Simulation summary

Calculations on barium strontium aluminum oxide (BaSrAl<sub>4</sub>O<sub>8</sub>) in Imm2 with DFT (r2SCAN) yield a refractive indices for light polarised (along a) of 1.696, a refractive indices for light polarised (along b) of 1.708 and a refractive indices for light polarised (along c) of 1.691.